| Compound | Space group | Theory | Bulk modulus B_0 [GPa] |
|---|---|---|---|
| SrNi2Si2 | I4/mmm | MACE-MPA-0 (machine-learned potential) | 65 |